Calculated properties

LiBaMgAlSiN4 (#82)
functional: r2SCAN
density: 4.28 g cm⁻³
E_hull (compound itself excluded from the hull): 139 meV atom⁻¹
cohesion energy: 4.75 eV per atom

K16Cd8OTe15 (#26)
functional: r2SCAN+rVV10
density: 3.89 g cm⁻³
E_hull (compound itself excluded from the hull): 31 meV atom⁻¹
cohesion energy: 2.67 eV per atom

HfOSe (P213)
functional: r2SCAN+rVV10
density: 9.38 g cm⁻³
E_hull (compound itself excluded from the hull): 46 meV atom⁻¹
cohesion energy: 6.74 eV per atom

MgZn2O3 (Immm)
functional: r2SCAN
density: 5.87 g cm⁻³
E_hull (compound itself excluded from the hull): 65 meV atom⁻¹
cohesion energy: 4.21 eV per atom

Cs2MgSe2 (#72)
functional: r2SCAN+rVV10
density: 4.06 g cm⁻³
E_hull (compound itself excluded from the hull): -33 meV atom⁻¹
cohesion energy: 3.25 eV per atom

Pt2TiO6 (#136)
functional: r2SCAN+U
density: 9.16 g cm⁻³
E_hull (compound itself excluded from the hull): 7 meV atom⁻¹

Sr2SiAs2TeO12 (#12)
functional: HSE06
density: 4.92 g cm⁻³
E_hull (compound itself excluded from the hull): 25 meV atom⁻¹

Ba2Mg3Bi3 (#193)
functional: PBEsol
density: 5.84 g cm⁻³
DOS at E_F: 0.38 per eV per atom

Li2Ti4N5 (P-3m1)
functional: r2SCAN
density: 3.90 g cm⁻³
E_hull (compound itself excluded from the hull): 26 meV atom⁻¹
cohesion energy: 5.78 eV per atom
DOS at E_F: 0.33 per eV per atom

YTiSb (P4/nmm)
functional: r2SCAN+rVV10
density: 6.17 g cm⁻³
E_hull (compound itself excluded from the hull): 37 meV atom⁻¹
cohesion energy: 4.92 eV per atom
DOS at E_F: 0.61 per eV per atom

AcO (#156)
functional: r2SCAN+rVV10
density: 8.80 g cm⁻³
E_hull (compound itself excluded from the hull): 28 meV atom⁻¹
cohesion energy: 6.37 eV per atom
DOS at E_F: 0.17 per eV per atom

KThIr3Si2B (#129)
functional: r2SCAN+rVV10
density: 9.13 g cm⁻³
cohesion energy: 6.53 eV per atom
DOS at E_F: 0.319 per eV per atom

NdRuSiH (#129)
functional: r2SCAN
density: 7.02 g cm⁻³
E_hull (compound itself excluded from the hull): 30 meV atom⁻¹
DOS at E_F: 0.32 per eV per atom

Mn3O2(TeO3)2 (#5)
functional: r2SCAN+rVV10
density: 5.23 g cm⁻³
E_hull (compound itself excluded from the hull): 65 meV atom⁻¹
cohesion energy: 4.57 eV per atom

Ag23SnTcSb7O32 (#5)
functional: r2SCAN
density: 7.45 g cm⁻³
cohesion energy: 3.67 eV per atom

Al7As3P2S3 (#26)
functional: r2SCAN+rVV10
density: 2.87 g cm⁻³
E_hull (compound itself excluded from the hull): 28 meV atom⁻¹
cohesion energy: 4.28 eV per atom

triclinic magnesium pyrovanadate
functional: r2SCAN
density: 3.28 g cm⁻³
E_hull (compound itself excluded from the hull): 9 meV atom⁻¹
cohesion energy: 5.74 eV per atom
expt.: density = 3.1 g/cm³ (triclinic, observed density)

Ti6WO3 (#194)
functional: r2SCAN
density: 6.90 g cm⁻³
E_hull (compound itself excluded from the hull): 83 meV atom⁻¹
cohesion energy: 6.17 eV per atom
DOS at E_F: 0.48 per eV per atom

TiInB (P-3m1)
functional: r2SCAN
density: 6.54 g cm⁻³
E_hull (compound itself excluded from the hull): 96 meV atom⁻¹
cohesion energy: 5.02 eV per atom
DOS at E_F: 0.52 per eV per atom

CoNi3Pt2 (#12)
functional: r2SCAN
density: 13.81 g cm⁻³
cohesion energy: 5.08 eV per atom
DOS at E_F: 0.697 per eV per atom

Rh6GeSiAs2 (#38)
functional: PBEsol
density: 9.12 g cm⁻³
E_hull (compound itself excluded from the hull): 52 meV atom⁻¹
DOS at E_F: 0.43 per eV per atom

Ba3(O2)4 (P21/m)
functional: r2SCAN
density: 4.70 g cm⁻³
E_hull (compound itself excluded from the hull): 40 meV atom⁻¹
cohesion energy: 4.30 eV per atom

beta-mercury(II) chromate
functional: r2SCAN+U
density: 5.84 g cm⁻³
E_hull (compound itself excluded from the hull): -9 meV atom⁻¹
expt.: HgCrO4 (monoclinic): density = 6.06 g/cm³ (298 K)

CuTaS3 (#62)
functional: r2SCAN
density: 5.68 g cm⁻³
E_hull (compound itself excluded from the hull): -42 meV atom⁻¹
cohesion energy: 5.06 eV per atom

CaMnSi (#129)
functional: r2SCAN+rVV10
density: 3.32 g cm⁻³
E_hull (compound itself excluded from the hull): -55 meV atom⁻¹
cohesion energy: 4.03 eV per atom

Ta3AlC2 MAX phase
functional: r2SCAN+rVV10
density: 12.52 g cm⁻³
E_hull (compound itself excluded from the hull): -13 meV atom⁻¹
cohesion energy: 8.03 eV per atom
DOS at E_F: 0.07 per eV per atom
expt.: density = 12.2 g/cm³ (theoretical density from lattice parameters)

MnC4O5N (#15)
functional: r2SCAN+rVV10
density: 2.04 g cm⁻³
E_hull (compound itself excluded from the hull): 560 meV atom⁻¹
cohesion energy: 5.48 eV per atom

Co3NiRh4Ga8 (#221)
functional: r2SCAN
density: 9.75 g cm⁻³
E_hull (compound itself excluded from the hull): 31 meV atom⁻¹
cohesion energy: 4.42 eV per atom
DOS at E_F: 0.31 per eV per atom

HfNbN2 (#166)
functional: PBEsol
density: 11.40 g cm⁻³
E_hull (compound itself excluded from the hull): 57 meV atom⁻¹
DOS at E_F: 0.21 per eV per atom

Zr3Ti3BBi2 (P-62m)
functional: r2SCAN
density: 8.03 g cm⁻³
E_hull (compound itself excluded from the hull): -3 meV atom⁻¹
cohesion energy: 5.14 eV per atom
DOS at E_F: 0.24 per eV per atom

Rb2Rh4SiAs3 (#99)
functional: r2SCAN
density: 6.11 g cm⁻³
E_hull (compound itself excluded from the hull): 31 meV atom⁻¹
cohesion energy: 4.35 eV per atom
DOS at E_F: 0.20 per eV per atom

GeAs (C2/c)
functional: r2SCAN
density: 4.57 g cm⁻³
E_hull (compound itself excluded from the hull): 6 meV atom⁻¹
cohesion energy: 3.43 eV per atom
expt.: GeAs (tetragonal high-pressure phase (distorted NaCl), quenched, I4mm): density = 6.1 g/cm³ (X-ray density)